First-principles data

Within DFT-HSE06, Hf0.5Zr0.5O2 (polar orthorhombic Pca2₁) doped with Tm on 18.8% of the cation sublattice and charge-balanced by vacancies on 4.69% of O sites (cell and ions relaxed to zero stress, single Hf13Zr13Tm6O61 SQS cell, single-domain state, 1 along the long axis, 3 along P measured from the fluorite phase) (remark: not checked against measurements; the polar phase is strongly distorted) is found to have an elastic modulus C44 of 72 GPa, an elastic modulus C55 of 60 GPa and an elastic modulus C66 of 84 GPa.
Ce-doped o-ZrO2 (Pca2₁) at 6.25% of the cation sites, with the dopants layered in successive adjacent cation planes perpendicular to b (σ = 0, Zr30Ce2O64 simulation cell, monodomain, direction 1 = longest axis, direction 3 = +P defined from the fluorite structure) was studied in r2SCAN+rVV10 (remark: not checked against measurements), where its elastic modulus C44 equals 85 GPa, its elastic modulus C55 equals 85 GPa and its elastic modulus C66 equals 120 GPa.